C₉H₈ClN₉O₆ in P1̄ | r2SCAN+rVV10 | E above hull 557 meV/atom | atomization energy per atom 4.58 eV atom⁻¹ | theoretical density 1.80 g/cc